First-principles data

HSE06@PBE gives the (110) face of pyrite-type zinc diselenide [Pa$\bar{3}$] (9.0 Å thick film) a calculated minimum direct band gap of 1.794 eV.

GGA-PBEsol predicts that the (10$\bar{1}$0) face of LuY [R$\bar{3}$m] (5.0 Å thick film) has a DOS near E$_{F}$ (about ±0.2 eV) of 2.583 states/eV per atom.

GGA-PBE gives a neutral Ag-on-In antisite in alpha′-Ag3In [Pm-3m] (32-atom cell) (remark: doubtful) a DOS near E$_{F}$ (about ±0.4 eV) of 0.306 states/eV per atom.

SCAN predicts that the (100) surface of YTaO4 [I-4m2] (8.0 Å film) has a calculated band gap E$_{g}$ of 4.0 eV. When YTaO4 (phase not stated) is measured, the optical gap is 5.1 eV (undoped, absorption and luminescence spectra).